DFT results

When an O atom (bonded to 2 Ga and 1 Zn; 1.80 Å from the defect) at interstitial H (charge -1; as a hydroxyl; nearest metals Zn at 2.5 Å, Zn at 2.5 Å, In at 2.6 Å, Ga at 2.7 Å and Ga at 2.9 Å) in amorphous InGaZnO4 of low density (5.53 g/cm³) is calculated with r2SCAN meta-GGA (remark: such values missed their lab check; a learned potential made the glass; metals trap two of the electrons, and in HSE06 such forms are almost never as stable as charge +1), the quadrupole coupling C_Q of ¹⁷O is 3.88 MHz and the field-gradient asymmetry η is 0.67.